Formula; System; Method; Remark; Result
GaSe-supported HfSSe layer (Se-Hf-S bottom to top) in AbbA AcB registry; site order bottom to top, uppercase = anion, coherently strained layers; HSE06-D3(BJ) on r2SCAN+rVV10 geometries; not checked against measurements; Δφ (electrostatic potential in vacuum, above minus below) -1.1 mV
antiparallel bilayer of GaSe-type AlSe on ZrS2 in AbC CbbC stacking; site order bottom to top, uppercase = anion, coherently strained layers; HSE06-D3(BJ) on r2SCAN+rVV10 geometries; not checked against measurements; Δφ (electrostatic potential in vacuum, above minus below) 98.7 mV
a bilayer of SnSSe (S-Sn-Se from the bottom) on SnSe2 in AbC BcA stacking; sites lettered from the bottom, anions in capitals, strained to a common lattice; rev-vdW-DF2; not checked against measurements; "Δφ (electrostatic potential in vacuum, above minus below) 269.8 mV; interlayer shear mode frequency in the rigid-layer approximation 13.1 1/cm; interlayer breathing frequency ω_LB in the rigid-layer model 27.0 1/cm"
vdW bilayer of In2S3 with α-In2Se3-type layers stacked AbBcA BaCcB and their four-coordinate sides pointing away from each other; biaxial strain ε = +2%, site order: bottom to top, uppercase = anion; HSE06-D3(BJ) on r2SCAN+rVV10 geometries; not checked against measurements; Δφ (electrostatic potential in vacuum, above minus below) -21.3 mV
a bilayer of GaSe-type GaInS2 (S-In-Ga-S from the bottom) on GaSe in AbbA BccB stacking; sites lettered from the bottom, anions in capitals, strained to a common lattice; rev-vdW-DF2; not checked against measurements; "Δφ (electrostatic potential in vacuum, above minus below) 213.0 mV; interlayer shear mode frequency in the rigid-layer approximation 14.0 1/cm; interlayer breathing frequency ω_LB in the rigid-layer model 26.6 1/cm"
bilayer of GaSe-type Ga2SSe (S-Ga-Ga-Se from the bottom) on GaSe in AbbA CbbC stacking; site order bottom to top, uppercase = anion, coherently strained layers; rev-vdW-DF2; not checked against measurements; "Δφ (electrostatic potential in vacuum, above minus below) 238.7 mV; interlayer shear mode frequency in the rigid-layer approximation 14.9 1/cm; interlayer breathing frequency ω_LB in the rigid-layer model 24.9 1/cm"
AbC BcA-stacked PtSSe/HfS2 heterobilayer with PtSSe on top, ordered Se-Pt-S from the bottom; site order bottom to top, uppercase = anion, coherently strained layers; rev-vdW-DF2; not checked against measurements; "Δφ (electrostatic potential in vacuum, above minus below) -673.6 mV; interlayer shear mode frequency in the rigid-layer approximation 12.2 1/cm; interlayer breathing frequency ω_LB in the rigid-layer model 28.5 1/cm"
a parallel bilayer of GaSe-type AlSe on GaSe in AbbA CaaC stacking; sites lettered from the bottom, anions in capitals, strained to a common lattice; rev-vdW-DF2; not checked against measurements; "Δφ (electrostatic potential in vacuum, above minus below) 49.8 mV; interlayer shear mode frequency in the rigid-layer approximation 14.3 1/cm; interlayer breathing frequency ω_LB in the rigid-layer model 27.3 1/cm"